Calculated properties

2-QL In2Te3 film (α-In2Se3 prototype) with AbBcA–BaCcB stacking and an octahedral–octahedral interface, sites lettered from the bottom, anions in capitals by rev-vdW-DF2 (remark: not checked against measurements; a layer's own planes slip at some shifts, so it may keep its form only by symmetry) -> Ev vs. top-surface vacuum level -4.689 eV, conduction band minimum relative to the top vacuum level -4.377 eV
4H-SiC in P63mc, Gd on C's site, 4H polytype, quasi-cubic (k) C site, charge +2, 1 unpaired electron, Gd relaxed off the site by PBEsol (remark: from a small supercell, whose images affect the defect strongly; rough, as its distortion may be an artifact of one k-point) -> on-site IFC of Gd (softest axis) 8.5 eV/Å², on-site force constant of Gd along the intermediate principal axis 19.6 eV/Å², largest eigenvalue of the on-site force-constant matrix of Gd 37.8 eV/Å²